Relaxed structures from a DFT study of interstitial H near the interface of SiO2 on 4H-SiC(1-100)

They can include metastable forms and reference structures, such as a clean host or a free molecule. Learned potentials proposed many of the starting structures, and made any amorphous part.

A periodic cell (C160H9O138Si224, charge +1), relaxed in HSE06:
531
Lattice="12.3112 10.0772 0 -12.3112 10.0772 0 -0.1149 0.7693 25.09" pbc="T T T"
Si -4.682 5.17 0.192
Si 4.527 5.274 0.186
C -4.54 7.074 0.207
C 7.769 7.085 0.231
C -7.696 7.193 0.162
C 1.498 7.185 0.25
C 4.614 7.191 0.165
H -9.266 10.03 0.185
H 3.04 10.031 0.19
Si -4.682 15.233 0.192
Si 4.533 15.356 0.181
C 1.499 17.26 0.249
Si 1.484 5.294 0.327
Si 1.49 15.37 0.328
Si -1.556 5.146 0.364
C -1.564 7.038 0.376
Si -1.551 15.217 0.378
C -1.558 17.11 0.395
Si 3.033 2.785 1.13
C -3.155 4.539 1.136
Si -9.242 7.763 1.14
Si -6.138 7.771 1.063
Si 3.056 7.762 1.146
Si 6.143 7.771 1.092
Si 3.033 12.863 1.129
C -3.158 14.624 1.136
C -6.227 14.662 1.058
C 6.082 14.651 1.058
Si -3.129 2.699 1.244
Si -0.008 2.653 1.172
C -0.005 4.537 1.186
C 3.04 4.679 1.195
Si -3.091 7.757 1.21
Si -0.027 7.761 1.194
Si 9.241 7.76 1.237
C -9.259 9.631 1.208
C -0.069 9.639 1.207
C 3.05 9.63 1.212
C 6.173 9.648 1.193
C 9.204 9.648 1.216
C -6.136 9.656 1.172
C -3.112 9.655 1.193
Si -0.008 12.723 1.173
Si -6.207 12.765 1.15
Si -3.121 12.77 1.241
Si 6.111 12.771 1.155
C -0.002 14.611 1.189
C 3.042 14.755 1.194
Si -0.01 17.838 1.2
C -0.067 19.715 1.212
C 1.535 2.088 2.037
Si -7.709 10.281 2.033
Si 4.588 10.282 2.048
C -7.754 12.182 2.01
C 1.538 12.164 2.039
C 4.561 12.177 2.004
C -1.566 2.08 2.074
Si -10.799 10.273 2.057
Si -4.639 10.266 2.101
Si -1.582 10.263 2.108
Si 1.503 10.271 2.056
Si 7.671 10.27 2.124
Si 10.742 10.266 2.123
C -4.672 12.165 2.078
C -1.562 12.16 2.081
C 7.639 12.161 2.087
Si -6.195 5.218 2.882
Si -3.126 5.213 2.924
Si 6.115 5.213 2.889
C -6.156 7.116 2.859
C 3.059 7.138 2.928
C 6.154 7.114 2.868
Si -3.128 15.284 2.932
C 3.06 17.216 2.925
Si -0.023 5.202 2.958
Si 3.049 5.25 2.959
C -3.098 7.107 2.956
C -0.02 7.102 2.95
Si -0.021 15.277 2.962
Si 3.052 15.329 2.957
C -3.103 17.182 2.964
C -0.02 17.178 2.952
Si -1.566 2.706 3.841
Si 1.518 2.708 3.822
C -4.663 4.594 3.806
C -1.58 4.591 3.82
C 1.516 4.597 3.847
C 4.59 4.6 3.81
Si -4.642 7.735 3.818
Si -1.559 7.732 3.844
Si 1.515 7.747 3.834
Si 7.667 7.736 3.832
Si -7.701 7.753 3.789
Si 4.602 7.753 3.799
C -10.805 9.635 3.83
C -7.71 9.641 3.81
C 1.505 9.635 3.83
C 4.599 9.641 3.818
Si -7.736 12.786 3.804
Si -4.655 12.78 3.838
Si -1.564 12.779 3.843
Si 1.519 12.784 3.823
Si 4.577 12.789 3.804
Si 7.656 12.786 3.845
C -4.663 14.67 3.808
C -1.58 14.668 3.821
C 1.518 14.674 3.848
C 4.591 14.678 3.809
Si 1.522 17.824 3.834
C -4.638 9.624 3.853
C -1.57 9.621 3.86
C 7.673 9.622 3.864
C 10.743 9.62 3.867
Si -1.554 17.809 3.852
Si -0.022 0.185 4.733
C -0.026 2.082 4.71
Si -9.257 10.261 4.705
Si -6.182 10.263 4.714
Si -3.103 10.258 4.74
Si -0.028 10.262 4.729
Si 3.049 10.262 4.709
Si 6.126 10.266 4.722
Si 9.21 10.261 4.748
C -9.263 12.158 4.701
C -6.196 12.157 4.693
C -3.107 12.156 4.72
C -0.024 12.159 4.712
C 3.05 12.158 4.7
C 6.115 12.158 4.695
C 9.205 12.156 4.721
Si -4.65 5.228 5.591
Si -1.572 5.226 5.601
Si 1.508 5.227 5.622
Si 4.59 5.226 5.59
C -7.71 7.124 5.574
C -4.641 7.118 5.592
C -1.562 7.115 5.612
C 1.514 7.12 5.612
C 4.601 7.123 5.578
C 7.669 7.116 5.597
Si -4.65 15.301 5.595
Si -1.572 15.301 5.603
Si 1.509 15.304 5.622
Si 4.592 15.305 5.587
C -1.563 17.192 5.615
C 1.514 17.198 5.612
Si -0.034 2.708 6.485
C -3.105 4.595 6.482
C -0.042 4.596 6.497
C 3.054 4.596 6.495
Si -6.176 7.745 6.475
Si -3.102 7.744 6.493
Si -0.03 7.742 6.506
Si 3.059 7.742 6.488
Si 6.134 7.745 6.48
C -9.262 9.631 6.48
C -6.178 9.632 6.481
C -3.096 9.632 6.505
C -0.029 9.63 6.499
C 3.048 9.631 6.482
C 6.133 9.632 6.486
C 9.216 9.631 6.509
Si -9.267 12.782 6.473
Si -6.186 12.78 6.462
Si -3.1 12.782 6.494
Si -0.033 12.784 6.486
Si 3.045 12.783 6.473
Si 6.125 12.783 6.464
Si 9.212 12.784 6.496
C -6.19 14.668 6.466
C -3.105 14.672 6.483
C -0.041 14.673 6.498
C 3.055 14.673 6.495
C 6.122 14.67 6.465
Si -3.101 17.82 6.498
Si -0.027 17.819 6.508
Si 3.062 17.819 6.486
C -0.028 19.707 6.501
C -7.722 12.154 7.324
C 4.589 12.155 7.325
C -1.559 2.088 7.395
C 1.497 2.079 7.354
Si -10.802 10.262 7.377
Si -7.72 10.26 7.355
Si -4.638 10.264 7.372
Si -1.559 10.266 7.397
Si 1.507 10.263 7.377
Si 4.589 10.261 7.358
Si 7.673 10.265 7.375
Si 10.754 10.267 7.4
C -4.646 12.157 7.35
C -1.559 12.165 7.394
C 1.498 12.157 7.354
C 7.665 12.157 7.351
C -6.166 7.117 8.242
C 6.145 7.116 8.244
Si -6.189 15.301 8.235
Si 6.123 15.303 8.233
Si -3.102 5.229 8.262
Si -0.05 5.226 8.282
Si 3.054 5.223 8.283
C -3.1 7.121 8.266
C -0.038 7.119 8.287
C 3.062 7.117 8.27
Si -3.101 15.305 8.264
Si -0.05 15.303 8.283
Si 3.054 15.3 8.282
C -3.1 17.198 8.268
C -0.038 17.195 8.288
C 3.062 17.195 8.269
Si 1.487 2.697 9.124
C -4.655 4.595 9.092
C 1.489 4.588 9.145
Si -7.688 7.732 9.141
Si -4.636 7.749 9.148
Si 4.622 7.732 9.142
C -7.714 9.616 9.118
C -4.629 9.634 9.14
C 4.597 9.615 9.119
C 7.682 9.634 9.143
Si -7.718 12.782 9.076
Si -4.647 12.785 9.118
Si 1.487 12.775 9.124
Si 4.593 12.783 9.077
Si 7.664 12.786 9.119
C -4.655 14.672 9.092
C 1.489 14.665 9.146
Si -1.558 2.714 9.184
C -1.584 4.606 9.208
C 4.608 4.594 9.163
Si -1.581 7.749 9.183
Si 1.513 7.743 9.152
Si 7.676 7.749 9.151
C -10.809 9.629 9.153
C -1.553 9.638 9.173
C 1.501 9.63 9.153
C 10.758 9.638 9.175
Si -1.558 12.79 9.183
C -1.584 14.682 9.208
C 4.609 14.671 9.163
Si -1.58 17.826 9.185
Si 1.514 17.82 9.153
C -9.259 12.123 9.904
C -6.201 12.147 9.95
C 3.053 12.123 9.904
Si -9.25 10.227 10.005
Si 3.06 10.227 10.005
Si -6.181 10.264 9.987
Si -3.093 10.275 10.042
Si 6.129 10.265 9.989
Si 9.218 10.275 10.044
C 6.11 12.147 9.95
C -3.115 12.158 10.013
C 9.196 12.158 10.014
C -0.014 2.098 10.103
Si -0.023 10.271 10.083
C -0.014 12.175 10.102
Si -0.022 20.348 10.084
Si -4.663 5.235 10.838
Si -4.663 15.312 10.838
Si 1.48 5.235 10.913
C -7.645 7.114 10.924
C -4.631 7.135 10.929
C 1.517 7.126 10.927
C 4.666 7.113 10.925
C 7.681 7.134 10.931
Si 1.481 15.312 10.913
C 1.517 17.203 10.927
Si 4.648 5.22 10.975
Si -1.596 5.258 11.015
C -1.602 7.151 10.988
Si -1.595 15.334 11.015
Si 4.648 15.297 10.974
C -1.602 17.228 10.989
Si -9.276 12.776 11.6
Si 3.035 12.776 11.601
C 3.033 4.587 11.732
Si -6.243 12.753 11.701
Si 6.067 12.754 11.702
C 3.033 14.664 11.733
C -3.193 4.565 11.776
Si 3.11 7.696 11.768
Si -6.136 7.806 11.823
Si -0.032 7.762 11.803
Si 6.175 7.806 11.824
C -9.236 9.568 11.786
C 3.075 9.568 11.785
C -6.172 9.68 11.751
C -3.089 9.698 11.83
C 6.139 9.68 11.752
C 9.222 9.698 11.831
Si -3.102 12.764 11.784
Si 9.209 12.764 11.785
C -6.104 14.626 11.844
C -3.193 14.642 11.776
C 6.207 14.626 11.844
Si -0.031 17.839 11.805
Si 3.111 17.773 11.767
Si -0.013 2.753 11.918
C -0.047 4.649 11.921
Si -3.138 7.822 11.866
C -0.019 9.626 11.879
Si -0.013 12.829 11.917
C -0.047 14.725 11.921
Si -3.138 17.899 11.867
C -0.018 19.703 11.88
C 1.615 2.051 12.644
Si -7.719 10.281 12.64
Si 4.592 10.281 12.64
C 1.614 12.128 12.644
C -7.797 12.17 12.577
C -4.708 12.2 12.624
C 4.514 12.17 12.578
C 7.603 12.201 12.625
C -1.576 2.089 12.705
Si -10.74 10.223 12.682
Si 1.571 10.223 12.681
Si -4.663 10.334 12.66
Si 7.648 10.335 12.66
C -1.576 12.166 12.704
Si -1.549 10.294 12.786
Si 10.762 10.295 12.786
O -3.618 4.944 13.128
O -3.618 15.021 13.128
O 3.28 6.923 13.219
O 3.28 17 13.218
O -0.077 7.102 13.302
O -0.079 17.177 13.303
Si 2.985 5.334 13.436
O -5.927 7.507 13.45
Si 2.985 15.411 13.437
O 6.384 7.507 13.451
O -3.342 7.569 13.496
Si -5.158 14.523 13.505
Si 7.153 14.524 13.506
O -3.342 17.647 13.497
Si 0.079 5.508 13.607
Si 0.078 15.584 13.608
H -1.644 2.479 13.729
H -1.644 12.556 13.728
O 2.122 2.527 13.923
O 2.121 12.604 13.923
O -4.997 12.913 13.861
O 7.313 12.913 13.862
H -7.678 9.83 14.045
H 4.632 9.83 14.045
Si -8.55 12.857 14.11
Si 3.76 12.857 14.11
O 1.561 5.248 14.179
O -10.579 9.719 14.213
O -4.703 9.729 14.174
O 1.734 9.716 14.211
O 7.608 9.73 14.175
O 1.56 15.325 14.179
O 3.997 4.404 14.31
Si -4.656 8.103 14.322
Si 7.655 8.104 14.321
O 3.996 14.481 14.31
O -1.488 9.84 14.361
O 10.821 9.839 14.361
O -5.681 5.12 14.841
O -0.922 5.097 14.803
O -5.68 15.197 14.84
O -0.922 15.169 14.805
O -8.118 12.165 15.476
O 4.19 12.167 15.478
O 2.791 7.746 15.747
Si 1.764 9.008 15.658
O 2.792 17.823 15.742
Si 1.765 19.083 15.659
O -4.658 7.83 15.915
O 7.656 7.832 15.916
Si -1.125 9.423 15.888
Si -1.123 19.501 15.887
O 0.239 8.541 15.957
O 0.238 18.616 15.956
O -1.28 3.103 16.446
Si -0.966 4.689 16.366
Si -0.968 14.762 16.368
Si -6.205 15.24 16.362
Si 6.109 15.242 16.365
O -7.233 6.414 16.455
O 5.078 6.414 16.451
O -1.288 13.178 16.454
O -2.355 8.683 16.597
O -2.353 18.767 16.605
O -10.02 10.101 16.744
O 2.293 10.105 16.739
Si -8.322 7.53 16.826
Si 3.992 7.532 16.826
O -0.806 10.701 16.804
O 11.513 10.703 16.8
Si -8.107 12.918 16.908
Si 4.203 12.921 16.91
O -6.822 13.867 16.948
O 5.488 13.869 16.948
O 2.962 3.856 17.102
O 0.459 4.931 17.135
O -2.173 5.449 17.101
O -7.681 9.026 17.085
O 4.632 9.028 17.085
O 2.958 13.931 17.108
O 0.455 15.005 17.138
O -2.176 15.527 17.101
O -4.878 5.266 17.233
Si -3.805 8.357 17.226
Si 8.507 8.357 17.226
O -4.882 15.35 17.233
Si -0.608 2.044 17.463
Si -0.616 12.118 17.471
O 0.938 2.43 17.719
Si -8.711 10.153 17.708
Si 3.601 10.157 17.703
O 0.933 12.503 17.718
Si 1.539 3.93 17.837
Si 1.533 14.002 17.84
O -8.118 11.648 17.918
O 4.197 11.649 17.918
Si -3.514 5.537 17.998
O -4.532 9.639 17.959
O 7.775 9.638 17.964
Si -3.517 15.613 17.996
O 3.273 7.113 18.222
O 3.26 17.191 18.217
O -3.641 7.144 18.324
O -3.641 17.222 18.327
O -1.277 2.157 18.924
O -1.28 12.236 18.933
O -3.443 4.375 19.147
O -9.108 9.606 19.182
O 3.2 9.611 19.178
O -3.453 14.457 19.151
O 1.811 4.341 19.374
O 1.801 14.411 19.379
Si -8.964 8.03 19.55
Si 3.326 8.037 19.55
Si -4.303 10.206 19.493
Si 8.011 10.218 19.488
O -2.734 9.803 19.638
O 9.582 9.803 19.63
O -4.438 11.869 19.771
O 7.881 11.871 19.784
O -7.492 7.778 20.149
O 4.793 7.794 20.182
Si -3.771 13.327 20.298
Si 8.548 13.342 20.31
O -0.601 18.26 20.348
O -0.621 8.186 20.366
Si -1.033 2.194 20.52
O 2.072 7.645 20.458
O -5.307 9.324 20.467
O 7.016 9.328 20.48
Si -1.044 12.261 20.532
O 2.098 17.717 20.474
Si -1.614 19.483 20.715
Si -1.649 9.396 20.758
Si 1.208 4.36 20.869
Si 1.201 14.428 20.875
O 0.189 3.113 21.015
O 11.535 10.75 21.039
O 0.175 13.191 21.026
O -2.416 2.803 21.088
O 0.401 5.761 21.055
Si 0.609 7.368 21.07
Si -6.204 8.078 21.068
Si 6.098 8.088 21.064
O -0.795 10.746 21.056
O -2.427 12.891 21.088
O 0.404 15.84 21.06
Si 0.633 17.443 21.069
O 6.933 6.701 21.248
O -5.38 6.688 21.252
O -4.557 14.258 21.427
O 7.779 14.267 21.439
O 2.431 4.16 21.95
O 9.711 8.978 21.939
O -2.635 8.985 21.962
O 2.426 14.23 21.953
Si -4.548 15.711 22.148
Si -4.515 5.657 22.167
O -3.076 6.433 22.362
O -3.09 16.485 22.364
O -6.825 8.358 22.528
O 0.633 7.904 22.582
O 5.529 8.378 22.552
O 0.617 17.993 22.58
Si -2.837 17.928 23.008
Si -2.937 7.896 23.08
O -9.372 8.976 23.134
O 2.942 8.97 23.129
Si 2.739 4.515 23.498
Si 2.741 14.59 23.498
Si -7.831 8.936 23.623
Si 4.47 8.927 23.628
O -4.997 5.471 23.719
Si 1.407 8.795 23.658
O -11.547 10.303 23.702
O 0.774 10.306 23.704
O -5.009 15.583 23.708
Si 1.415 18.873 23.658
O 4.091 5.427 23.764
H 7.777 9.299 23.766
O -7.339 10.498 23.756
O 4.975 10.492 23.763
O 4.091 15.498 23.764
O 1.459 5.427 23.92
O -4.307 8.242 23.925
O 7.992 8.307 23.875
O 7.661 10.82 23.918
O 10.496 10.94 23.926
O -4.659 10.983 23.879
O -1.812 10.952 23.913
O 1.459 15.502 23.921
H -1.618 5.497 24.044
H -1.616 15.597 24.048
O -1.663 8.116 24.063
O -1.688 18.199 24.081
Si -0.314 1.04 24.591
O 2.86 3.271 24.573
Si -0.324 11.116 24.582
Si -6.133 11.197 24.57
Si 6.153 11.183 24.609
Si -3.236 11.287 24.619
O 2.866 13.344 24.573
Si 9.097 11.279 24.662
O -0.098 2.656 24.782
O -0.087 12.733 24.783
O -6.343 12.807 24.76
O 6.023 12.787 24.76
O -3.227 12.909 24.828
O 9.021 12.885 24.828
